Calculated properties

Q: What does r²SCAN+rVV10 give for Tl2Cd3Sb3 (C2/m, no. 12)?
A: The electrons per atom (filled shells, Cd 4d) is 10, the band centre from the valence band top (filled shells, Cd 4d) is -8.97 eV, the electrons per atom (filled shells, Tl 6s) is 1.9, the band centre from the valence band top (filled shells, Tl 6s) is -5.51 eV, the electrons per atom (filled shells, Tl 6p) is 1.4 and the electrons per atom (filled shells, Sb 5s) is 1.7.

Q: What does r²SCAN+U+rVV10 shifted to the HSE06 gap give for CrScO2Cl2 (Pmm2, no. 25)?
A: The onset of direct absorption at 1 per μm is 3.74 eV, the calculated onset above band gap is 0.19 eV, the onset of direct absorption at 10 per μm is 4.60 eV, the direct absorption at 589 nm is 0.00 per μm and the efficiency of an ideal solar cell 0.5 μm thick by direct absorption is 0.4 %.

Task: estimate the r²SCAN result for Al4Zr2C5 (R-3m, no. 166).
Answer: elastic constant (C11) 388 GPa, elastic constant (C12) 124 GPa, elastic constant (C13) 80.6 GPa, elastic constant (C33) 395 GPa, elastic constant (C44) 132 GPa and elastic constant (C14) 7.1 GPa

Task: estimate the r²SCAN result for Al3PdRh2 (P4/mmm, no. 123).
Answer: states at the Fermi level per eV per atom of its element (Rh 4d) 0.36, states at the Fermi level per eV per atom of its element (Pd 4d) 0.25 and states at the Fermi level per eV per atom of its element (Al 3p) 0.21

Q: What does r²SCAN give for La2AgZn5 (Cmcm)?
A: The absorption of a small sphere in water (400 to 700 nm) is 20 μm²/μm³ and the absorption of a small sphere in water (700 to 1350 nm) is 4.6 μm²/μm³.

Task: estimate the r²SCAN result for NiMg2P (Amm2, no. 38).
Answer: shear modulus 38.0 GPa, Young's modulus 98.6 GPa, Poisson ratio 0.30, density 3.56 g/cm³, hydrostatic bulk modulus 80.6 GPa and universal anisotropy index 0.54

Q: What does r²SCAN give for Rh7Sn (Fm-3m)?
A: The reflectance (450 nm) is 67 %, the reflectance (550 nm) is 76 %, the reflectance (633 nm) is 79 % and the reflectance (650 nm) is 79 %.

Task: estimate the r²SCAN+U result for TlNiO3 (Pnma).
Answer: permittivity at 633 nm (ε1) 2.9 and permittivity at 633 nm (ε2) 5.1

Q: What does r²SCAN with spin–orbit coupling give for Cu2Ni3 (R-3m, no. 166)?
A: The magnetic anisotropy constant is -0.48 MJ/m³, the magnetic anisotropy energy is -0.055 meV per magnetic atom and the spin magnetisation is 0.33 T.

Task: estimate the r²SCAN result for Ga6Nd (P4/nbm, no. 125).
Answer: volume 19.6 Å³ per atom

Task: estimate the r²SCAN result for GaZnCuTi (Pmmm, no. 47).
Answer: reflectance (450 nm) 39 %, reflectance (550 nm) 41 %, reflectance (633 nm) 43 % and reflectance (650 nm) 44 %

Task: estimate the r²SCAN result for Zr7Hf2 (P-62m, no. 189).
Answer: formation energy 0.03 eV per atom

Task: estimate the HSE06 result for MoTaSe4 (P-6m2, no. 187).
Answer: calculated band gap 0.00 eV

Task: estimate the r²SCAN+rVV10 result for C14H12CdN4O5S2 (C2/c, no. 15).
Answer: nearest neighbours (Cd–N) 2.30 Å

Task: estimate the r²SCAN result for SnF3 (Fm-3m, no. 225).
Answer: shear modulus 15.4 GPa, Young's modulus 42.4 GPa, Poisson ratio 0.37, density 3.54 g/cm³, hydrostatic bulk modulus 54.7 GPa and universal anisotropy index 13

Task: estimate the r²SCAN+U result for Rb3NpF7 (Cm).
Answer: sizes of spin moments (with spin-orbit coupling, Np) 2.48 μB and net spin moment (with spin-orbit coupling) 2.87 μB per formula unit